Computed values

amorphous In-Ga-Zn-O (In:Ga:Zn = 1:3:6), Ga atom (neighbours O at 1.79, 1.82, 1.86 and 1.89 Å; nearest metal Zn at 2.78 Å; 2.76 Å from the defect) at interstitial H (charge 0; as H on metal; nearest metals Zn at 1.8 Å, Ga at 2.8 Å, Zn at 2.9 Å, Zn at 3.0 Å and Zn at 3.2 Å) by LAK on r2SCAN geometries (remark: a learned potential made the glass; the structure isn't a minimum in HSE06; this form is never the stable one in HSE06) → s-orbital spin population in the atom's PAW sphere -0.001 electrons, spin-up minus spin-down p occupancy of the atom's PAW sphere -0.003 electrons, d-projected spin population within the atomic PAW sphere -0.001 electrons
trigonal lithium niobate, point defect Y(Li) by r2SCAN meta-GGA (remark: this charge state isn't settled) → d_NN(Y–O) at q = +1 2.14 Å, off-centre displacement of the Y atom at charge +1 0.26 Å
a-In-Zn-O (cation ratio In:Zn = 1:1), In atom (neighbours O at 2.06, 2.16, 2.27 and 2.36 Å; H at 1.83 and 2.04 Å; nearest metal Zn at 3.38 Å; 1.83 Å from the defect) at an O vacancy holding two H (charge 0; as two H on metals; the missing O was bonded to 4 In; nearest metals In at 2.1 Å, In at 2.1 Å, In at 2.3 Å, In at 2.5 Å and In at 3.5 Å) by r2SCAN ΔSCF (remark: not checked against measurements; a learned potential made the glass; includes a lasting rearrangement of the glass) → XPS chemical shift ΔE_b of the In 3d level relative to its mean in the defect-free film -0.02 eV
interstitial H in amorphous In-Si oxide (In:Si = 5:1), charge +1, as a hydroxyl whose O is bonded to In at 2.29 Å, In at 2.29 Å, In at 2.36 Å, with the next O 1.89 Å from H by r2SCAN meta-GGA (remark: a learned potential made the glass; this method's wavenumbers just missed their lab check) → ω(O-H), harmonic stretch 3329 cm^-1, d(O–H) 0.985 Å, Q_B(H) 0.60 e
SiH3SiH2SiH2 on Si-terminated h-MoSi2(10-11) by rev-vdW-DF2 (remark: a bond is so stretched that an adsorbate may be little more than its pieces; some starts fell apart, so it may be short-lived) → shortest bond from adsorbate Si to surface Si 2.39 Å, shortest Si-Mo distance (adsorbate Si, surface Mo) 2.58 Å, shortest H-Si distance (adsorbate H, surface Si) 1.72 Å, shortest H-Mo distance (adsorbate H, surface Mo) 1.94 Å, d_max(Si-H) within the adsorbate 1.64 Å, r_max(Si–Si), adsorbate-internal bonds 2.41 Å
hexagonal molybdenum phosphide (P-6m2, no. 187), freestanding 1.75 nm (0001) film, ordered array of 5.5 oxygen adatoms per nm² on the upper face of 11 atomic layers ending in molybdenum on both sides by PBEsol on rescaled r2SCAN geometries → Fermi-level DOS normalized per conductor atom 0.477 states/(eV atom)
amorphous Ta2O5 with 4.7 OH/nm², reaction O-H* + Hf(NMe2)4 → O-Hf(NMe2)3* + HNMe2 (Hf(NMe2)4 = tetrakis(dimethylamido)hafnium) at a full inhibitor layer of acetylacetone (enol) (bound by Hacac + OH* → C5H7O2* + H2O; 3.1 per nm²), less one molecule per cell,, A = 1.27 nm² per cell by r2SCAN+rVV10 (remark: one patch of a glass that a learned potential made; other bonds change too; the slab has a lower form) → QTAIM charge of the reacting O atom at the transition state -1.31 e, QTAIM charge of the reacting H atom at the transition state 0.58 e, QTAIM charge of the reacting Hf atom at the transition state 2.58 e, QTAIM charge of the reacting N atom at the transition state -1.24 e
Ag adsorbed on free-standing single-layer 2H-WSe2 by r2SCAN+rVV10 with spin–orbit coupling (remark: such values missed their lab check) → (1+/0) level relative to the valence band maximum 0.33 eV, (1+/0) level's depth below the conduction band minimum 1.09 eV, ε(+1/0) − E_vac -4.76 eV, (0/1-) level relative to the valence band maximum 1.59 eV, (0/1-) level's depth below the conduction band minimum -0.18 eV, ε(0/-1) − E_vac -3.50 eV